| crystal | symmetry | case | functional | average volume per atom [Å³/atom] |
|---|---|---|---|---|
| triclinic Zn2OTe | P1 | - | r2SCAN+rVV10 | 20.4 |
| monoclinic Cs5Ge2TeS6 | C2/m | - | r2SCAN | 39.0 |
| Li3Nb2O6 | R32 | - | r2SCAN | 9.8 |
| Ru7C | P-6m2 | no spin | r2SCAN | 12.6 |
| monoclinic AlMoO7P | P21/c | - | r2SCAN+rVV10 | 13.0 |
| orthorhombic TmCrGe (thulium chromium germanide) | Imma | - | r2SCAN | 19.0 |
| FeHfZrS5 | C2/m | - | r2SCAN+rVV10 | 20.4 |
| Cs4MgTl4Sn8 | Immm | - | r2SCAN | 46.8 |
| rhombohedral MgAl6Nb6O18 (magnesium aluminum niobium oxide) | R-3 | - | r2SCAN | 11.2 |
| LuSc3O6 | P21/m | - | r2SCAN | 11.6 |
| tetragonal Li2VF6 (lithium vanadium fluoride) | P42/mnm | - | r2SCAN+U | 10.3 |
| monoclinic Ti4In3B2 (titanium indium boride) | C2/m | - | r2SCAN | 16.5 |
| triclinic GaSiAsO5 | P1 | - | r2SCAN+rVV10 | 12.9 |
| orthorhombic ZrTi2O6 (zirconium titanium oxide) | Pnma | - | r2SCAN+U | 10.6 |
| tetragonal CdGeN2 | P41212 | - | r2SCAN+rVV10 | 13.4 |
| Mn3Cu | P4/nmm | - | r2SCAN | 13.7 |
| KLaTc2O6 | Cmmm | - | HSE06 | 12.3 |
| trigonal LiScTe2 (lithium scandium telluride) | P-3m1 | - | r2SCAN+rVV10 | 25.5 |
| orthorhombic SrV4Si2 (strontium vanadium silicide) | Cmmm | - | r2SCAN | 18.3 |
| Y2PtSe5 | P-1 | - | r2SCAN+rVV10 | 23.0 |
| monoclinic TaNbSb2 (tantalum niobium antimonide) | C2/m | - | r2SCAN+rVV10 | 21.3 |
| monoclinic Pt3RhO5 (platinum rhodium oxide) | Pm | - | r2SCAN | 12.4 |
| orthorhombic Er2Al3N5 (erbium aluminum nitride) | Cmc21 | - | r2SCAN | 12.0 |
| orthorhombic intermetallic K2AuBi | Cmcm | - | r2SCAN+rVV10 | 34.4 |